Crystal; Space group; Functional; Result; measured
Cr2VO5 (chromium vanadium oxide); Cc; r2SCAN+U; density 4.87 g/cm³; -
BaTiSe3 (barium titanium selenide); P6_3mc; r2SCAN+rVV10; "density 5.42 g/cm³; cohesive energy 4.82 eV/atom"; -
MnCr2O8 (manganese chromium oxide); Pnnm; r2SCAN+U; "density 3.23 g/cm³; energy above competing phases 26 meV/atom"; -
Pb(OH)Cl (lead chloride hydroxide); P6_3mc; r2SCAN+rVV10; "density 5.85 g/cm³; energy above competing phases 48 meV/atom; cohesive energy 3.68 eV/atom"; Pb(OH)Cl (laurionite, Pnma): density = 6.24 g/cm³ (specific gravity)